kesterite Cu2ZnGeTe4, +0.8% biaxial strain in the (001) plane by DFT-HSE06 → calculated smallest valence-to-conduction band gap at the same k-point 0.633 eV
WMo3S2Se6 in Cm, -1.5% biaxial strain in the (100) plane by r2SCAN+D3(BJ) → largest S–ligand distance in the first coordination shell 2.400 Å, out-of-plane strain ε_⊥ for the (100) orientation 0.663 %
ScTaPd2Ga2 in Pmc2_1 by DFT-r2SCAN → calculated band gap 0.00 eV
Ga3AlPAs3 in Cm, +2.4% biaxial strain in the (010) plane, other dimensions held by PBE0@PBE → calculated band gap 1.97 eV
w-BN in P6_3mc, -1% uniaxial strain along [11-20] by non-SCC DFTB (tight binding) → E_strained − E_unstrained 1.400 meV per atom, applied uniaxial stress (σ > 0 for tension) -7.141 GPa
Mg2ScVO6 in Cc by r2SCAN+rVV10 → calculated band gap 2.45 eV
Si4GeSn3 in Cm by PET-OMat-S (machine-learned potential) → incompressibility 57 GPa
MgCdZnO3 in Imm2 by DFT-PBE → m_e* 0.18 mₑ
Ti2Nb2VN5 in I4mm, +2% biaxial strain in the (100) plane, other dimensions held by BLYP (remark: doubtful) → E_strained − E_unstrained 14.24 meV per atom
AgGaSeTe in P3m1, on the lattice of InGaSeTe by PBE+D3(BJ) → density of states within about 0.2 eV of the Fermi energy 0.686 states/eV per atom
NiCuIn3 in P3m1, -1.5% uniaxial strain along [1-100] by DFT-PBEsol → unit-cell parameter a 4.395 Å, unit-cell edge length c 5.284 Å, ρ 8.674 g/cm3, nearest-neighbor distance averaged over all atoms 2.624 Å, smallest first-neighbour distance of copper 2.636 Å, largest Cu–ligand distance in the first coordination shell 2.981 Å
In2V2O3S3 in C2, +0.8% biaxial strain in the (001) plane by DFT-PBE → density of states within about 0.2 eV of the Fermi energy 0.412 states/eV per atom, DOS spin polarization near E_F 86.10 %, maximum site-projected spin moment 1.384 μ_B, E_strained − E_unstrained 1.019 meV per atom, average in-plane normal stress (+ tensile, − compressive) 1.211 GPa
Ga2TeSe, sheet, -1% uniaxial strain along a shortest lattice vector by HSE06@PBE (remark: doubtful) → electron affinity (EA) 4.05 eV
In2PAs in Pm by r2SCAN0 → calculated smallest valence-to-conduction band gap at the same k-point 1.762 eV
Ti3Ta2Nb2N7 in R3m by PET-OMAD-S (machine-learned potential) → mean atomic volume 10.0 Å3/atom
Fe7Co in P-6m2 by MACE-MPA-0 (machine-learned potential) (remark: without LO-TO splitting) → top zone-centre optical mode 155 1/cm
LaSnAlTiO6 in F-43m, +1% uniaxial strain along [111] by DFT-PBE (remark: doubtful: the cell's symmetry or starting geometry may have kept it from a lower structure) → nearest-neighbor distance averaged over all atoms 2.085 Å, smallest first-neighbour distance of aluminum 1.917 Å, largest Al–ligand distance in the first coordination shell 1.918 Å, mean transverse strain ε_trans -0.239 %
ZnCdAl in P4mm by DFT-PBE → density of states within about 0.2 eV of the Fermi energy 0.296 states/eV per atom
WP in Fm-3m by WC (remark: doubtful: it includes the strain energy of another functional's geometry) → energy per atom referenced to the WC-type structure 822.6 meV per atom
InGa4As2Sb3 in I-4m2, +0.8% biaxial strain in the (001) plane by PET-OMAD-S+D3(BJ) (machine-learned potential) → E_strained − E_unstrained 0.737 meV per atom, average in-plane normal stress (+ tensile, − compressive) 0.554 GPa
InGe2SbS5, sheet by DFT-PBE (remark: doubtful) → electron affinity (EA) 4.67 eV
SrCaTi2O6 in Cmcm, +1% biaxial strain in the (001) plane by PW91 (remark: doubtful) → m_e* 0.70 mₑ
In2GaAlO6 in P-6m2 by PBEsol+D3(BJ)-ATM (remark: without LO-TO splitting) → top zone-centre optical mode 730 1/cm
ZrSi7C8 in P3m1 by DFT-PBE (remark: without LO-TO splitting) → top zone-centre optical mode 910 1/cm
PtPdGeSi in Pm by DFT-PBEsol → ρ 10.85 g/cm3, nearest-neighbor distance averaged over all atoms 2.445 Å, unit-cell parameter a 5.636 Å, unit-cell parameter b 3.586 Å, unit-cell edge length c 6.093 Å, angle between the a and c axes of the conventional cell 90.13 °
TiSnS4 in P-3m1, +1.6% biaxial strain in the (0001) plane by PBE+D3(BJ) → mean atomic volume 20.9 Å3/atom
WN in P6_3/mmc by DFT-PBE → ρ 15.96 g/cm3, nearest-neighbor distance averaged over all atoms 2.180 Å, unit-cell parameter a 2.860 Å, unit-cell edge length c 11.62 Å, shortest W nearest-neighbor distance 2.160 Å [measured: WN (phase not stated): density 15940 kg/m³]
Y3ErNi4Sb4 in P-43m by MACE-MPA-0 (machine-learned potential) → mean atomic volume 21.5 Å3/atom
RuIrNi in I4mm by DFT-PBE → density of states within about 0.2 eV of the Fermi energy 1.316 states/eV per atom, average Fermi velocity 3.624 10⁵ m/s
Ba3Ti2SnO9 in Cmmm, +1.2% uniaxial strain along [100] by DFT-r2SCAN → calculated smallest valence-to-conduction band gap at the same k-point 2.719 eV
2H-SiC, started as wurtzite by DFT-r2SCAN → energy per atom referenced to the R3m structure 3.31 meV per atom
InAlP2 in P-4m2, +1% uniaxial strain along [001] by DFT-PBE → mean atomic volume 23.8 Å3/atom